Computed values

* PSbSr [P4/nmm], biaxially strained by +1.6% in the (001) plane: r²SCAN energy relative to the unstrained cell 5.348 meV/atom, mean in-plane stress, positive in tension 1.814 GPa
* PbAlS2F [P4/mmm]: HSE06@PBE theoretical band gap 0.96 eV
* Cd₅HgSe₆ [Cm], -1.2% [100] uniaxial strain: Stillinger-Weber (force field) volume 27.6 Å³ per atom
* GePdTa [P4/nmm]: PET-MAD-S 1.6 (machine-learned potential) bulk modulus 153 GPa
* Se [Pmma], +1.2% biaxial strain in the (100) plane: r²SCAN+D4 density of states within about 0.2 eV of the Fermi level 0.462 states/eV per atom
* BiMnSbTe₄, nanosheet, strained +3.6% along both in-plane axes: HSE ionization potential 5.27 eV
* LaYO3 [P3m1]: PET-MAD-S 1.6 (machine-learned potential) volume 15.0 Å³ per atom
* Zr2SeTe3 [P3m1]: PBE+D3(BJ) lattice constant a 3.833 Å, lattice constant c 12.90 Å, density 6.521 g/cm³, mean distance to the nearest neighbour 2.820 Å, shortest distance from Zr to its first shell of neighbours 2.683 Å, longest distance from Zr to its first shell of neighbours 2.904 Å
* O3-NaScO2 [R-3m], +3% biaxial strain in the (0001) plane: HSE03 theoretical smallest direct gap 6.095 eV
* B2 NiTi [Pm3̄m]: MACE-MPA-0 (machine-learned potential) (remark: without LO-TO splitting) highest zone-center phonon frequency 171 cm⁻¹
* ClIn, nanosheet: HSE06@PBE ionization potential 5.66 eV
* Ba2SrTi3O9 [Amm2], -1.6% biaxial strain in the (001) plane: PET-OMAD-S (machine-learned potential) energy relative to the unstrained cell 7.058 meV/atom, mean in-plane stress, positive in tension -5.877 GPa